Computed values

bare Ir(111), surface Ir atom (bonded to 9 Ir, and to F of the adsorbate; level with the adsorbate-free surface's top heavy atom; one of 3 alike) beside intact adsorbed MoF6, coverage 0.98 per nm² by RPBE ΔSCF on r²SCAN+rVV10 geometries (remark: its lab check passed, but had no case like this; partly dissociated, with a bond stretched by over 18%) → Ir 4f7/2 BE (vs. E<sub>F</sub>, one-point calibration to experiment) 60.69 eV, Ir 4f7/2 core-level shift with respect to the substrate line -0.12 eV